DFT results

At the binary-encounter-Bethe (BEB) theory on Hartree-Fock orbitals with an ωB97M-V threshold level, gaseous iPrCpH (name: 1-isopropylcyclopentadiene) shows a maximum total EI cross section of 18.9 Å².
At the binary-encounter-Bethe (BEB) theory on Hartree-Fock orbitals with an ωB97M-V threshold level, gaseous CHCl (name: chloromethylene) (remark: a ground state's spin is unsure) shows a maximum total EI cross section of 5.49 Å².